CoRuGeSi (Pmm2), on the lattice of CoNiGeSi / rev-vdW-DF2 (remark: doubtful: it relaxed to a cell whose proportions differ from the given one's by over 8%) / average DOS within approximately ±0.2 eV of the Fermi level 0.884 states/eV per atom / ⟨v_F⟩ 2.111 10⁵ m/s / largest local spin magnetic moment μ_spin 0.000 μB
ZrWGe2 (P-6m2) / PBE / bulk resistivity × MFP, basal plane 10.30 10⁻¹⁶ Ω m² / c-axis resistivity scaling figure of merit (ρ_0λ) 11.81 10⁻¹⁶ Ω m²